Simulation summary

Task: estimate the PBEsol+SOC result for a (0001) film of TiCo3 (about 8 Å thick).
Answer: work function 4.90 eV

Task: estimate the LDA result for the (11-20) surface of La2PtAl (R3m) (13.6 Å film).
Answer: work function 3.43 eV

Q: What does HSE06 give for a slab model of the (100) surface of barium platinum silicide (BaPt₄Si₄) (about 13 Å thick (on the ordered crystal's own axes), with Pd for the outermost Pt)?
A: The work function is 3.98 eV.

Task: estimate the LDA result for La₃PAs₂(001) surface (Immm) (19.3 Å film).
Answer: work function 3.69 eV